Computed values

| Compound | Case | Method | Remark | ¹⁷O quadrupolar coupling constant C_Q [MHz] | η (EFG) |
|---|---|---|---|---|---|
| InGaZnO₄ in the amorphous state | O atom (bonded to 2 In, 1 Ga and 1 Zn; 3.36 Å from the defect) at an O vacancy holding one H (charge -1; as H on metal; the missing O was bonded to 3 In and 1 Ga; nearest metals Ga at 2.0 Å, Ga at 2.2 Å, In at 2.3 Å, In at 2.3 Å and In at 2.9 Å) | r2SCAN | such values missed their lab check; a learned potential made the glass; metals trap two of the electrons, and in HSE06 such forms are almost never as stable as charge +1; includes a lasting rearrangement of the glass | 2.42 | 0.13 |